Relaxed structures from a DFT study of an Al vacancy near the interface of SiO2 on the polar faces of Al0.25Ga0.75N

They can include metastable forms and reference structures, such as a clean host or a free molecule. Learned potentials proposed many of the starting structures, and made any amorphous part.

A periodic cell (Al19Ga59H6N75O73Si33, charge -2, net moment 1 μB), relaxed in r2SCAN:
265
Lattice="11.4786 0 0 -0.4415 11.4701 0 0.8757 -0.6175 24.9292" pbc="T T T"
N 8.524 7.173 0.471
N 2.29 8.837 0.476
N 5.487 8.16 0.641
N 4.609 11.067 0.572
N 9.501 4.098 0.668
N 0.149 6.44 0.726
N 7.297 1.777 0.818
N 3.134 5.686 0.762
N 7.835 10.293 0.836
N 1.877 0.393 0.866
N 10.395 1.107 0.93
N 4.103 2.667 0.947
N 1.057 3.354 0.881
N 10.768 9.557 0.857
N 6.38 4.749 0.995
Ga 8.147 5.385 1.168
Ga 10.292 7.704 1.231
Ga 4.111 9.277 1.222
Ga 6.802 -0.003 1.327
Ga 3.738 0.826 1.304
Ga 1.937 7.018 1.302
Ga 7.197 8.481 1.301
Al 1.06 10.05 1.299
Ga 9.031 2.366 1.399
Ga 5.926 2.966 1.398
Ga 11.209 4.681 1.355
Al 9.499 10.84 1.445
Al 0.606 1.637 1.467
Ga 2.818 3.997 1.458
Al 6.259 4.978 3.042
N 8.087 5.468 3.166
N 10.264 7.725 3.224
N 4.09 9.232 3.245
N 1.093 9.983 3.222
N 6.771 0.071 3.294
N 3.714 0.847 3.291
N 0.618 1.633 3.336
N 8.968 2.4 3.345
N 5.889 3.139 3.332
N 11.166 4.683 3.306
N 1.944 7.019 3.301
N 7.161 8.486 3.266
N 9.443 10.794 3.322
N 2.795 3.981 3.398
N 4.974 6.225 3.488
Ga 1.946 0.324 3.88
Ga 10.314 1.123 3.928
Ga 7.193 1.877 3.945
Ga 4.128 2.658 3.933
Ga 9.361 4.217 3.906
Al 3.229 5.738 3.914
Ga 0.146 6.482 3.876
Ga 8.49 7.207 3.879
Al 5.421 8 3.851
Al 2.376 8.757 3.893
Ga 10.774 9.494 3.864
Ga 7.655 10.264 3.908
Ga 4.566 11.017 3.907
Ga 1.023 3.428 3.951
N 1.924 0.342 5.836
N 3.19 5.758 5.837
N 8.507 7.248 5.845
N 5.401 8.05 5.788
N 2.388 8.744 5.834
N 10.76 9.515 5.824
N 10.302 1.116 5.871
N 7.175 1.839 5.893
N 4.1 2.647 5.886
N 0.976 3.443 5.892
N 9.423 4.218 5.865
N 6.295 4.978 5.879
N 0.162 6.455 5.868
N 7.611 10.313 5.88
N 4.585 11.015 5.892
Ga 8.957 2.409 6.436
Ga 5.886 3.218 6.445
Ga 2.77 3.959 6.443
Al 11.159 4.698 6.442
Ga 5.005 6.238 6.441
Al 1.904 6.986 6.425
Ga 10.277 7.74 6.446
Al 4.13 9.261 6.446
Ga 1.041 10.033 6.448
Ga 9.413 10.784 6.437
Al 6.752 0.094 6.469
Ga 3.692 0.848 6.467
Ga 0.6 1.626 6.463
Ga 8.028 5.459 6.471
Ga 7.159 8.503 6.481
N 11.167 4.669 8.338
N 1.908 6.967 8.343
N 6.748 0.111 8.378
N 3.657 0.888 8.439
N 0.632 1.582 8.418
N 8.961 2.39 8.369
N 5.85 3.221 8.447
N 2.797 3.919 8.394
N 10.256 7.774 8.406
N 4.163 9.24 8.373
N 1.049 10.098 8.428
N 9.421 10.774 8.387
N 8.028 5.45 8.47
N 5.039 6.26 8.509
N 7.119 8.485 8.465
Al 4.108 2.68 8.93
Ga 0.094 6.465 8.928
Ga 2.369 8.767 8.906
Al 1.939 0.375 9.027
Ga 10.291 1.112 8.957
Ga 7.19 1.916 9.007
Ga 1.02 3.398 9.022
Ga 9.395 4.173 9.004
Ga 3.269 5.687 9.014
Ga 10.756 9.537 9.049
Ga 7.639 10.283 8.988
Ga 4.55 11.047 9.013
Al 6.303 4.958 9.096
Ga 8.494 7.238 9.092
Al 5.406 8.007 9.14
N 4.071 2.727 10.78
N 10.287 1.125 10.873
N 9.421 4.105 10.927
N 0.134 6.493 10.86
N 2.346 8.695 10.857
N 7.674 10.293 10.917
N 1.968 0.39 10.988
N 7.246 1.916 10.97
N 0.982 3.313 10.977
N 3.188 5.722 11.023
N 8.52 7.247 11.047
N 4.521 11.025 11.016
N 6.304 4.934 11.09
N 10.802 9.577 11.061
Al 1.861 6.955 11.151
N 5.33 8.085 11.154
Ga 6.779 0.12 11.519
Ga 3.782 0.994 11.466
Al 0.535 1.549 11.548
Al 9.006 2.373 11.549
Ga 11.186 4.676 11.504
Ga 1.147 10.051 11.518
Ga 9.415 10.836 11.499
Ga 5.811 3.087 11.563
Ga 8.147 5.408 11.65
Ga 2.735 3.894 11.652
Ga 10.313 7.74 11.731
Ga 7.204 8.543 11.684
Al 3.932 9.338 11.665
Ga 4.964 6.216 11.786
O 5.095 1.998 13.038
O 2.729 9.734 13.126
O 11.71 0.979 13.175
O 9.296 2.139 13.248
H 2.782 3.775 13.173
H 10.53 7.861 13.244
O 6.941 -0.064 13.294
O 11.39 5.131 13.251
O 8.694 5.263 13.373
O 7.526 8.92 13.458
O 4.986 6.04 13.624
O 9.089 11.045 13.75
Si 10.29 1.09 13.951
Si 7.508 10.416 14.039
Si 10.086 5.239 14.176
Si 5.228 2.277 14.642
O 3.286 7.694 14.668
Si 3.037 9.28 14.696
O 6.403 3.421 14.781
Si 4.156 6.353 14.968
O 4.427 10.036 14.955
O 3.753 2.713 15.156
O 10.167 4.01 15.223
O 10.11 6.554 15.164
O 3.014 5.225 15.259
O 10.629 1.466 15.489
O 5.633 1.024 15.572
O 6.949 10.489 15.571
O 1.17 3.234 15.684
Si 2.707 3.741 15.831
O 1.91 9.563 15.827
O 7.774 5.589 15.897
Si 5.404 10.927 15.882
Si 11.079 2.957 16.005
Si 7.145 4.073 16.074
O 5.074 6.574 16.33
Si 8.971 6.671 16.286
O 8.666 8.27 16.525
O 8.158 3.004 16.745
O 10.948 9.67 16.656
O 5.951 4.265 17.158
Si 0.998 9.406 17.176
O 2.991 3.769 17.401
Si 9.5 9.399 17.361
O 4.931 10.585 17.379
O 10.645 3.064 17.575
O 8.634 10.748 17.641
Si 5.608 5.764 17.667
O 9.493 6.175 17.737
O 1.095 7.943 17.916
Si 9.091 2.968 18.083
O 1.473 10.552 18.242
O 6.941 6.287 18.481
O 4.403 5.637 18.722
Si 3.149 4.602 18.758
Si 5.404 -0.455 18.943
O 8.912 1.59 18.884
Si 8.452 5.79 18.924
O 9.907 8.915 18.854
Si 8.505 0.037 18.983
O 1.845 5.539 18.956
O 4.522 0.896 19.137
O 8.6 4.174 19.063
O 6.934 -0.068 19.198
Si 1.401 7.062 19.281
Si 1.726 -0.366 19.778
O 3.423 3.434 19.822
O 4.474 9.721 19.806
O 2.15 1.179 19.999
O 2.631 7.807 20.008
Si 3.636 1.86 20.125
Si 9.998 9.839 20.2
O 11.221 10.885 20.167
O 8.921 6.525 20.269
O 11.59 6.865 20.257
O 8.698 10.778 20.282
Si 3.296 9.09 20.744
O 2.168 10.25 20.815
Si 10.21 7.112 21.071
O 10.117 8.712 21.322
O 4.42 1.917 21.522
O 5.832 -0.238 22.097
O 3.655 8.635 22.251
O 10.091 6.421 22.545
Si 5.311 1.173 22.646
O 6.177 8.569 23
O 10.245 1.91 23.33
O 11.506 4.285 23.253
O 2.813 4.73 23.286
O 1.562 7.304 23.257
O 6.481 1.962 23.436
O 5.376 4.197 23.381
O 1.564 0.849 23.477
O 8.806 4.106 23.489
O 7.399 6.223 23.455
O 8.776 8.309 23.525
Ga 6.03 10.279 23.496
O 7.77 10.845 23.547
O 4.676 6.636 23.627
Si 2.727 8.348 23.587
O 10.354 10.343 23.586
O 4.137 0.645 23.721
Ga 1.249 5.545 23.71
Si 8.956 6.721 23.683
O 2.039 9.845 23.66
Si 10.261 3.444 23.797
Ga 11.299 0.579 23.885
Ga 7.027 3.8 23.947
Si 6.164 7.261 23.9
Si 2.734 -0.075 24.033
Si 4.216 5.1 23.975
Si 8.894 9.823 23.999
H 8.143 1.131 24.722
H 1.978 2.745 24.786
H 11.594 9.032 24.765
H 5.007 2.12 24.863

A periodic cell (Al19Ga59H6N75O73Si33, charge -2, net moment 1 μB), relaxed in r2SCAN:
265
Lattice="11.4786 0 0 -0.4415 11.4701 0 0.8757 -0.6175 24.9292" pbc="T T T"
N 8.497 7.19 0.511
N 2.288 8.84 0.47
N 6.441 4.672 0.611
N 5.485 8.168 0.625
N 4.597 11.078 0.581
N 9.389 4.162 0.685
N 3.138 5.656 0.661
N 0.149 6.448 0.721
N 1.869 0.407 0.884
N 7.218 1.878 0.886
N 1.012 3.367 0.881
N 10.756 9.573 0.868
N 7.812 10.343 0.86
N 10.37 1.132 0.955
N 4.117 2.695 0.969
Ga 10.295 7.712 1.235
Ga 4.11 9.276 1.227
Ga 6.776 0.055 1.336
Ga 3.741 0.849 1.309
Ga 11.157 4.699 1.337
Ga 8.039 5.45 1.287
Ga 1.973 6.992 1.27
Ga 7.174 8.52 1.318
Al 1.06 10.052 1.304
Ga 9 2.398 1.407
Ga 2.795 4.016 1.433
Al 0.589 1.65 1.484
Ga 5.881 3.137 1.526
Al 9.486 10.857 1.464
N 10.271 7.72 3.231
N 4.101 9.232 3.249
N 1.1 9.981 3.228
N 6.77 0.083 3.309
N 3.724 0.857 3.3
N 0.622 1.637 3.35
N 11.164 4.687 3.299
N 8.033 5.448 3.26
N 1.966 7.009 3.282
N 7.165 8.493 3.28
N 9.446 10.796 3.339
N 8.97 2.404 3.363
N 5.908 3.2 3.433
N 2.798 3.99 3.385
N 5.014 6.207 3.568
Al 5.415 7.947 3.846
Ga 1.953 0.325 3.883
Ga 10.319 1.125 3.939
Ga 4.113 2.664 3.948
Ga 1.035 3.44 3.947
Ga 9.387 4.213 3.926
Al 6.293 4.994 3.935
Al 3.297 5.752 3.9
Ga 0.173 6.481 3.867
Ga 8.501 7.227 3.894
Al 2.39 8.745 3.886
Ga 10.781 9.495 3.869
Ga 7.653 10.266 3.917
Ga 4.568 11.01 3.915
Ga 7.202 1.867 3.966
N 1.937 0.339 5.842
N 5.425 8.063 5.816
N 2.402 8.736 5.836
N 10.772 9.511 5.831
N 10.316 1.111 5.884
N 7.193 1.828 5.917
N 4.114 2.647 5.907
N 0.989 3.437 5.894
N 9.447 4.209 5.887
N 6.359 4.937 5.864
N 3.194 5.742 5.856
N 0.176 6.449 5.87
N 8.52 7.242 5.866
N 7.626 10.312 5.893
N 4.596 11.015 5.903
Ga 5.01 6.245 6.398
Al 1.919 6.977 6.43
Ga 9.428 10.779 6.447
Al 6.764 0.082 6.484
Ga 3.701 0.842 6.478
Ga 0.615 1.622 6.47
Ga 8.977 2.398 6.456
Ga 5.901 3.177 6.496
Ga 2.776 3.958 6.458
Al 11.184 4.694 6.454
Ga 8.085 5.457 6.527
Ga 10.298 7.736 6.454
Ga 7.171 8.506 6.498
Al 4.144 9.258 6.453
Ga 1.057 10.027 6.45
N 6.761 0.104 8.395
N 0.647 1.576 8.428
N 8.975 2.383 8.389
N 2.808 3.908 8.41
N 11.182 4.662 8.352
N 1.922 6.961 8.353
N 10.274 7.768 8.418
N 4.176 9.234 8.383
N 1.063 10.094 8.432
N 9.437 10.767 8.4
N 3.67 0.881 8.452
N 5.865 3.216 8.467
N 8.044 5.442 8.495
N 5.066 6.242 8.49
N 7.139 8.479 8.483
Al 4.116 2.671 8.946
Ga 0.11 6.458 8.941
Ga 2.381 8.763 8.911
Al 1.953 0.366 9.041
Ga 10.309 1.103 8.97
Ga 7.207 1.905 9.028
Ga 1.034 3.389 9.039
Ga 9.416 4.162 9.027
Ga 3.291 5.68 9.006
Ga 7.655 10.277 9.002
Ga 4.561 11.038 9.026
Al 6.316 4.952 9.121
Ga 8.514 7.238 9.111
Al 5.422 7.995 9.133
Ga 10.776 9.531 9.063
N 4.085 2.718 10.792
N 10.301 1.117 10.886
N 9.436 4.097 10.947
N 0.15 6.483 10.875
N 2.361 8.687 10.857
N 7.689 10.287 10.931
N 1.983 0.381 11.004
N 7.258 1.909 10.988
N 0.994 3.303 10.995
N 3.208 5.714 11.019
N 4.533 11.017 11.031
N 6.317 4.926 11.104
Al 1.88 6.946 11.142
N 8.538 7.239 11.062
N 10.824 9.569 11.078
N 5.343 8.073 11.154
Ga 6.792 0.11 11.532
Ga 3.794 0.987 11.486
Ga 11.202 4.669 11.524
Ga 9.433 10.825 11.507
Al 0.549 1.536 11.566
Al 9.02 2.363 11.566
Ga 5.822 3.078 11.58
Ga 1.172 10.04 11.557
Ga 2.751 3.891 11.656
Ga 8.16 5.401 11.665
Ga 10.333 7.733 11.747
Ga 7.216 8.534 11.69
Al 3.944 9.325 11.659
Ga 4.974 6.209 11.794
O 5.093 1.987 13.05
O 2.689 9.727 13.121
O 11.715 0.956 13.19
H 2.802 3.784 13.177
O 6.949 -0.065 13.306
O 9.307 2.124 13.263
O 11.388 5.124 13.272
H 10.542 7.853 13.261
O 8.69 5.251 13.391
O 7.522 8.91 13.466
O 4.994 6.037 13.632
O 9.091 11.03 13.778
Si 10.296 1.072 13.969
Si 7.507 10.405 14.051
Si 10.083 5.229 14.194
Si 5.221 2.271 14.655
O 3.295 7.696 14.663
Si 3.01 9.275 14.693
O 6.394 3.416 14.793
O 4.387 10.061 14.934
Si 4.157 6.35 14.972
O 3.745 2.708 15.164
O 10.158 3.999 15.239
O 3.009 5.225 15.25
O 10.102 6.543 15.184
O 10.634 1.456 15.505
O 5.631 1.021 15.586
O 6.924 10.464 15.575
O 1.163 3.234 15.691
Si 2.7 3.744 15.831
O 1.878 9.535 15.821
O 7.764 5.577 15.911
Si 5.384 10.917 15.875
Si 11.076 2.949 16.019
Si 7.135 4.063 16.089
O 5.065 6.564 16.342
Si 8.958 6.659 16.302
O 8.636 8.255 16.531
O 10.915 9.651 16.657
O 8.149 2.993 16.756
O 5.941 4.256 17.174
Si 0.965 9.381 17.172
O 2.985 3.785 17.398
Si 9.468 9.386 17.365
O 4.907 10.557 17.367
O 10.638 3.055 17.588
O 8.604 10.736 17.642
Si 5.599 5.756 17.683
O 9.48 6.17 17.756
O 1.06 7.921 17.917
Si 9.083 2.957 18.094
O 1.443 10.527 18.233
O 6.931 6.275 18.5
O 4.392 5.634 18.737
Si 3.134 4.605 18.764
Si 5.371 -0.463 18.925
O 8.901 1.577 18.892
Si 8.443 5.779 18.944
O 9.867 8.898 18.858
Si 8.474 0.03 18.982
O 1.828 5.536 18.968
O 4.477 0.884 19.096
O 8.59 4.162 19.075
O 6.898 -0.054 19.184
Si 1.378 7.058 19.291
Si 1.687 -0.38 19.762
O 3.398 3.421 19.812
O 4.445 9.721 19.796
O 2.094 1.173 19.947
O 2.605 7.816 20.005
Si 3.583 1.84 20.084
Si 9.959 9.826 20.201
O 11.184 10.869 20.154
O 8.915 6.499 20.298
O 11.574 6.865 20.278
O 8.655 10.763 20.282
Si 3.27 9.098 20.744
O 2.142 10.26 20.809
Si 10.198 7.108 21.097
O 10.083 8.708 21.331
O 4.337 1.85 21.494
O 5.755 -0.303 22.096
O 3.63 8.638 22.249
Si 5.25 1.126 22.604
O 10.096 6.446 22.586
O 6.183 8.575 22.985
O 5.339 4.196 23.214
O 2.789 4.781 23.166
O 6.462 1.926 23.306
O 8.8 4.068 23.276
O 11.499 4.277 23.299
O 1.527 7.334 23.272
O 10.223 1.911 23.39
O 7.41 6.24 23.439
O 1.554 0.863 23.493
Ga 6.011 10.272 23.509
Ga 7.016 3.723 23.628
O 4.686 6.633 23.59
O 8.775 8.338 23.566
Si 2.709 8.36 23.59
O 10.333 10.367 23.599
O 7.739 10.877 23.579
O 4.124 0.671 23.75
Ga 1.244 5.559 23.699
Si 8.948 6.752 23.711
O 2.034 9.864 23.671
Si 10.213 3.464 23.788
Ga 11.294 0.592 23.912
Si 4.198 5.09 23.878
Si 6.162 7.265 23.885
Si 8.872 9.86 24.023
Si 2.722 -0.06 24.054
H 8.041 1.255 24.79
H 1.933 2.742 24.786
H 11.581 9.046 24.775
H 5.084 2.143 24.886

A periodic cell (Al19Ga59H6N75O73Si33, charge +1), relaxed in r2SCAN:
265
Lattice="11.4786 0 0 -0.4415 11.4701 0 0.8757 -0.6175 24.9292" pbc="T T T"
N 5.35 4.621 0.138
N 4.151 4.926 0.094
N 2.302 8.879 0.447
N 8.531 7.211 0.5
N 4.628 11.055 0.567
N 9.457 4.181 0.685
N 0.208 6.45 0.69
N 5.514 8.136 0.67
N 7.238 1.978 0.811
N 1.11 3.417 0.82
N 10.765 9.598 0.834
N 7.826 10.387 0.85
N 1.875 0.416 0.85
N 10.397 1.171 0.916
N 4.127 2.5 0.969
Ga 10.314 7.772 1.238
Ga 6.792 0.111 1.314
Ga 7.196 8.574 1.343
Ga 4.171 9.288 1.264
Al 1.049 10.112 1.301
Ga 3.74 0.715 1.378
Ga 9.027 2.406 1.414
Ga 2.889 3.867 1.42
Ga 11.248 4.699 1.363
Ga 8.368 5.551 1.394
Ga 1.76 7.289 1.372
Al 0.619 1.672 1.457
Ga 5.855 3.126 1.458
Al 9.501 10.898 1.457
N 8.065 5.466 3.244
N 1.992 7.034 3.242
N 10.301 7.731 3.204
N 4.128 9.252 3.247
N 1.119 9.992 3.203
N 6.791 0.123 3.274
N 3.739 0.845 3.324
N 0.655 1.665 3.314
N 8.997 2.422 3.341
N 5.935 3.243 3.344
N 2.843 4.019 3.316
N 11.199 4.701 3.284
N 7.194 8.524 3.28
N 9.476 10.822 3.318
N 5.03 6.229 3.441
Ga 1.963 0.341 3.915
Ga 10.353 1.143 3.949
Ga 4.154 2.664 3.947
Al 6.292 5.026 3.918
Al 3.345 5.771 3.903
Ga 0.174 6.489 3.91
Ga 8.524 7.282 3.929
Al 5.44 7.957 3.854
Al 2.426 8.796 3.917
Ga 10.801 9.524 3.887
Ga 7.677 10.31 3.928
Ga 4.61 11.026 3.949
Ga 7.226 1.897 3.96
Ga 1.071 3.449 3.957
Ga 9.426 4.201 3.959
N 1.953 0.354 5.842
N 6.373 4.965 5.823
N 3.224 5.764 5.818
N 5.445 8.064 5.797
N 2.424 8.753 5.823
N 10.796 9.527 5.822
N 10.343 1.133 5.872
N 7.211 1.857 5.889
N 4.141 2.67 5.873
N 1.022 3.458 5.874
N 9.473 4.229 5.88
N 0.205 6.468 5.856
N 8.549 7.261 5.86
N 7.649 10.337 5.88
N 4.625 11.028 5.902
Al 1.951 6.995 6.445
Al 6.789 0.107 6.501
Ga 3.723 0.859 6.492
Ga 0.638 1.64 6.498
Ga 8.998 2.41 6.474
Ga 5.925 3.204 6.506
Ga 2.806 3.98 6.473
Al 11.214 4.71 6.474
Ga 8.1 5.476 6.538
Ga 5.034 6.263 6.461
Ga 10.324 7.762 6.488
Ga 7.189 8.531 6.513
Al 4.172 9.27 6.473
Ga 1.077 10.044 6.485
Ga 9.452 10.799 6.468
N 11.209 4.682 8.349
N 1.947 6.977 8.337
N 6.784 0.124 8.392
N 3.693 0.902 8.44
N 0.672 1.593 8.431
N 8.997 2.398 8.385
N 2.832 3.929 8.401
N 10.304 7.785 8.424
N 4.197 9.249 8.382
N 1.089 10.11 8.44
N 9.464 10.781 8.398
N 5.886 3.236 8.452
N 8.063 5.458 8.482
N 5.083 6.258 8.486
N 7.161 8.497 8.475
Ga 2.402 8.772 8.941
Ga 10.331 1.116 8.996
Ga 7.228 1.922 9.045
Al 4.137 2.688 8.959
Ga 9.44 4.178 9.037
Ga 3.302 5.701 9.037
Ga 0.143 6.477 8.97
Ga 7.682 10.297 9.021
Ga 4.582 11.059 9.045
Al 1.981 0.385 9.073
Ga 1.056 3.405 9.06
Al 6.338 4.967 9.137
Ga 8.539 7.255 9.123
Ga 10.802 9.553 9.104
Al 5.444 8.016 9.153
N 4.104 2.739 10.79
N 10.32 1.13 10.895
N 9.454 4.112 10.943
N 0.176 6.498 10.891
N 2.381 8.696 10.871
N 7.715 10.301 10.935
N 2.014 0.404 11.019
N 7.272 1.926 10.993
N 1.012 3.319 11
N 3.224 5.731 11.022
N 4.551 11.035 11.028
N 6.334 4.941 11.098
N 8.56 7.253 11.06
N 5.363 8.086 11.15
N 10.851 9.589 11.099
Al 1.899 6.963 11.212
Ga 6.812 0.121 11.536
Ga 3.828 1.018 11.546
Ga 11.217 4.681 11.543
Al 0.571 1.549 11.585
Al 9.039 2.379 11.576
Ga 5.835 3.094 11.587
Ga 1.204 10.065 11.611
Ga 9.454 10.841 11.562
Ga 2.77 3.904 11.664
Ga 8.176 5.416 11.67
Ga 7.237 8.546 11.695
Al 3.966 9.346 11.662
Ga 4.994 6.222 11.806
Ga 10.352 7.751 11.768
O 5.056 1.948 13.031
O 2.658 9.774 13.115
O 11.725 0.955 13.199
H 2.818 3.796 13.182
O 6.953 -0.064 13.307
O 9.319 2.13 13.266
O 11.388 5.131 13.286
H 10.556 7.861 13.282
O 8.687 5.245 13.388
O 7.539 8.91 13.464
O 4.994 6.016 13.63
O 9.099 11.032 13.745
Si 10.304 1.078 13.975
Si 7.513 10.404 14.049
Si 10.075 5.225 14.203
Si 5.183 2.243 14.645
O 3.249 7.674 14.564
Si 2.992 9.259 14.672
O 6.365 3.38 14.765
Si 4.124 6.346 14.947
O 4.4 9.996 14.897
O 3.71 2.695 15.141
O 10.13 3.989 15.239
O 2.984 5.217 15.235
O 10.08 6.539 15.189
O 10.617 1.444 15.516
O 5.578 0.983 15.565
O 6.925 10.464 15.568
O 1.131 3.23 15.679
Si 2.668 3.735 15.807
O 1.881 9.507 15.822
Si 5.37 10.883 15.842
O 7.726 5.569 15.891
Si 11.049 2.944 16.024
Si 7.094 4.055 16.059
O 5.011 6.591 16.325
Si 8.921 6.647 16.291
O 8.602 8.242 16.527
O 10.897 9.616 16.643
O 8.102 2.993 16.749
O 5.883 4.264 17.125
Si 0.944 9.345 17.152
Si 9.447 9.366 17.349
O 4.878 10.512 17.33
O 2.946 3.768 17.38
O 10.598 3.053 17.591
Si 5.553 5.761 17.648
O 8.6 10.726 17.633
O 9.433 6.154 17.752
O 1.044 7.884 17.899
Si 9.04 2.95 18.081
O 1.412 10.472 18.24
O 6.881 6.264 18.487
Si 3.102 4.594 18.732
O 4.349 5.633 18.714
O 8.856 1.572 18.887
Si 8.386 5.757 18.922
O 9.846 8.88 18.851
Si 4.906 10.985 18.871
Si 8.446 0.021 18.955
O 4.442 0.859 19.049
O 1.794 5.509 18.997
O 8.536 4.143 19.081
O 6.867 -0.075 19.156
Si 1.345 7.037 19.271
Si 1.65 -0.409 19.747
O 3.366 3.409 19.794
O 4.426 9.708 19.774
O 2.036 1.155 19.89
Si 3.522 1.817 19.996
O 2.556 7.802 20.026
Si 9.915 9.812 20.185
O 11.165 10.826 20.196
O 8.861 6.459 20.299
O 11.54 6.864 20.273
O 8.623 10.763 20.27
Si 3.246 9.097 20.702
O 2.14 10.276 20.818
Si 10.147 7.101 21.047
O 9.998 8.69 21.329
O 4.234 1.794 21.444
O 5.811 -0.31 22.043
O 3.633 8.638 22.234
O 5.521 4.459 22.344
Si 5.19 1.081 22.494
O 10.079 6.437 22.567
O 6.131 8.552 23.023
O 6.322 2.014 23.204
Ga 6.997 3.738 23.152
O 1.594 7.267 23.237
O 11.524 4.288 23.296
O 10.222 1.938 23.376
O 2.902 4.642 23.381
Si 4.442 5.001 23.373
O 1.567 0.898 23.496
O 8.758 4.068 23.461
O 7.424 6.235 23.472
Si 2.69 8.387 23.536
Ga 6.008 10.274 23.481
O 8.169 -0.572 23.582
O 8.745 8.35 23.598
O 10.334 10.378 23.579
O 4.138 0.596 23.688
Ga 1.3 5.53 23.666
O 4.724 6.543 23.739
Si 8.963 6.771 23.688
O 1.971 9.852 23.658
Si 10.237 3.475 23.794
Ga 11.301 0.602 23.863
Si 6.203 7.27 23.938
Si 2.717 -0.068 24.018
Si 8.873 9.886 24.011
H 8.102 1.312 24.715
H 1.994 2.762 24.724
H 11.579 9.084 24.743
H 5.068 1.879 24.883
